Simulation summary

At the ωB97M-V//ωB97X-D3(BJ) level, the exchange reaction Al(CH3)2Cl(g) + BH3(g) → AlH(CH3)2(g) + BH2Cl(g) (remark: not checked against measurements) shows a reaction enthalpy at 298 K of 73.6 kJ/mol, a Gibbs energy of reaction at 100 °C and 1 bar of 68.3 kJ/mol, a Gibbs energy of reaction at 200 °C and 1 bar of 66.9 kJ/mol, a Gibbs energy of reaction at 300 °C and 1 bar of 65.6 kJ/mol and a Gibbs energy of reaction at 400 °C and 1 bar of 64.2 kJ/mol.